First-principles data

* bare, unpassivated (0001) surface of the α polymorph of Al2O3, C atom (bonded to H and 3 F) of intact adsorbed CHF3, 0.73 nm⁻² coverage: r²SCAN ΔSCF on r²SCAN+rVV10 geometries (remark: not checked against measurements) initial-state part of the C 1s shift (relative to C bonded to H and 3 F in gaseous CHF3) 0.59 eV
* hydroxyl-covered monoclinic HfO2(-111) with OH densities of 2.3 nm⁻² (terminal) and 2.3 nm⁻² (bridging), C atom (bonded to O and Co) of intact adsorbed CoCp(CO)2, 0.76 nm⁻² coverage: r²SCAN ΔSCF on r²SCAN+rVV10 geometries (remark: not checked against measurements; a bond of the surface opens) initial-state part of the C 1s shift (relative to C bonded to O and Co in gaseous CoCp(CO)2) 0.33 eV
* dehydrated amorphous SiO2 surface exposing strained silicon atoms and bearing 1.4 free OH groups per square nanometer, C atom (bonded to H, O and C) of intact adsorbed MeCHO, 0.69 nm⁻² coverage: r²SCAN ΔSCF on r²SCAN+rVV10 geometries (remark: not checked against measurements; one small patch, and a learned potential made the glass; the surface is metastable, as it has a lower form; at best metastable, as a reacted form is lower) initial-state part of the C 1s shift (relative to C bonded to H, O and C in gaseous MeCHO) 2.86 eV
* clean Ir(111), C atom (bonded to 3 H and N; one of 8 alike) of intact adsorbed Sn(NMe2)4, 0.98 nm⁻² coverage: r²SCAN ΔSCF on r²SCAN+rVV10 geometries (remark: not checked against measurements; partly dissociated, with a bond stretched by over 18%; at best metastable, as a reacted form is lower) carbon 1s binding-energy shift due to initial-state effects, relative to C bonded to 3 H and N in an isolated TDMASn molecule, aligned to vacuum by adding the adsorbate-free slab's work function 1.24 eV
* distorted form of the adsorbate-free c-TaN(100) surface, C atom (in C3H10NSi; bonded to 3 H and Si; one of 2 alike) of reacted SiMe3(NHSiMe3) (split into C3H10NSi (on Ta) and C3H9Si (on Ta)), 0.65 nm⁻² coverage: r²SCAN ΔSCF on r²SCAN+rVV10 geometries (remark: not checked against measurements; the thin slab distorts; the surface is metastable, as it has a lower form; the slab is probably too thin, so it may be 0.4 eV off; other products may be lower) initial-state part of the C 1s shift (relative to C bonded to 3 H and Si in gaseous SiMe3(NHSiMe3), after adding the adsorbate-free surface's work function) 0.16 eV
* bare (100) face of TiN, C atom (bonded to 3 H and N; one of 2 alike) of intact adsorbed SiMe3(NMe2), 0.86 nm⁻² coverage: r²SCAN ΔSCF on r²SCAN+rVV10 geometries (remark: not checked against measurements) ΔBE_initial(C 1s) vs. C bonded to 3 H and N in Me3SiNMe2(g), with Φ of the adsorbate-free surface added 0.84 eV
* p(2×1)-O/Mo(110) (0.5 ML, threefold hollow), C atom (bonded to 3 H and C) of intact adsorbed butanal, 0.89 nm⁻² coverage: r²SCAN ΔSCF on r²SCAN+rVV10 geometries (remark: not checked against measurements) initial-state part of the C 1s shift (relative to C bonded to 3 H and C in gaseous butanal, after adding the adsorbate-free surface's work function) 0.28 eV
* Ru(0001), with a full layer of H in fcc hollows, C atom (in C7H20NSi, which has no bond to the surface; bonded to 2 H, C and N; one of 2 alike) of reacted SiMe3(NEt2) (turned into C7H20NSi (with H from the slab, with no bond to the surface)), coverage 0.99 per nm²: r²SCAN ΔSCF on r²SCAN+rVV10 geometries (remark: not checked against measurements; other products may be lower) initial-state part of the C 1s shift (relative to C bonded to 2 H, N and C in gaseous SiMe3(NEt2), after adding the adsorbate-free surface's work function) 2.71 eV
* clean amorphous InGaZnO4 surface, C atom (bonded to O and Co; C-O 1.14 Å, C-Co 1.76 Å; one of 5 alike) of intact adsorbed dicobalt hexacarbonyl tert-butylacetylene, 0.86 nm⁻² coverage: r²SCAN ΔSCF on r²SCAN+rVV10 geometries (remark: not checked against measurements; one small patch, and a learned potential made the glass) initial-state part of the C 1s shift (relative to C bonded to O and Co in gaseous CCTBA) 0.69 eV
* bare Si(100), with buckled dimers (p(2×2)), C atom (bonded to H and 2 C; one of 2 alike) of intact adsorbed benzotriazole, coverage 0.85 per nm²: r²SCAN ΔSCF on r²SCAN+rVV10 geometries (remark: not checked against measurements) initial-state part of the C 1s shift (relative to C bonded to H and 2 C in gaseous benzotriazole, 1.38 and 1.39 Å from its heavy neighbours) 1.22 eV
* bare (110) face of NiAl, C atom (bonded to 2 H and 2 C) of intact adsorbed EtCOOH, 1.08 nm⁻² coverage: r²SCAN ΔSCF on r²SCAN+rVV10 geometries (remark: not checked against measurements) initial-state part of the C 1s shift (relative to C bonded to 2 H and 2 C in gaseous EtCOOH, after adding the adsorbate-free surface's work function) 1.40 eV
* 4H-SiC, defect pair of a vacancy on the Si sublattice and an interstitial H atom, 4H polytype, charge -3, on the Si site with 4 C at 1.88 to 1.89 Å, atom: C with 1 H at 1.10 Å and 3 Si at 1.85 to 1.87 Å, 1.1 Å from the defect: r²SCAN ΔSCF (remark: such values missed their lab check) initial-state C 1s binding-energy shift with respect to the corresponding site in the pristine crystal -1.56 eV, ΔEB(C 1s) due to final-state effects (vs. the same site in the pristine host) 0.23 eV
* β-Si3N4 in P63/m, hexagonal, defect pair of a C-on-Si substitution and a Mg-on-Si substitution, charge -2, atom: C with 3 N at 1.32 to 1.43 Å, part of the defect: r²SCAN ΔSCF (remark: such values missed their lab check) initial-state contribution to the C 1s core-level shift relative to substitutional C on the Si site in charge state 0 -1.87 eV
* clean NiSi(010) surface (indexed in Pnma with b as the shortest axis), C atom (in C8H13Pt; bonded to H, 2 C and Pt; one of 4 alike) of reacted Pt(MeCp)Me3 (split into C8H13Pt (on Si) and CH3 (on Si)), 0.89 nm⁻² coverage: r²SCAN ΔSCF on r²SCAN+rVV10 geometries (remark: not checked against measurements; the thin slab distorts; the surface is metastable, as it has a lower form; other products may be lower) initial-state part of the C 1s shift (relative to C bonded to H, 2 C and Pt in gaseous Pt(MeCp)Me3, 1.43, 1.43 and 2.33 Å from its heavy neighbours, after adding the adsorbate-free surface's work function) 1.14 eV
* clean Cu(111), C atom (bonded to 3 H and C) of intact adsorbed BuNH2, 1.14 nm⁻² coverage: r²SCAN ΔSCF on r²SCAN+rVV10 geometries (remark: not checked against measurements) initial-state part of the C 1s shift (relative to C bonded to 3 H and C in gaseous BuNH2, after adding the adsorbate-free surface's work function) 1.00 eV
* p(2×2) asymmetric-dimer reconstruction of clean Ge(100), C atom (bonded to H and 2 C; one of 3 alike) of intact adsorbed pyridine, 0.78 nm⁻² coverage: r²SCAN ΔSCF on r²SCAN+rVV10 geometries (remark: not checked against measurements) initial-state part of the C 1s shift (relative to C bonded to H and 2 C in gaseous pyridine, 1.39 and 1.39 Å from its heavy neighbours) 1.69 eV